First-principles data

With r²SCAN+rVV10, we obtain for cubic Rb2GeF6 a calculated band gap of 7.16 eV.
Calculations on HfSiC2 (space group R3m) (uniaxially strained by -1% along [0001]) with HSE06@PBE yield a calculated band gap of 2.11 eV.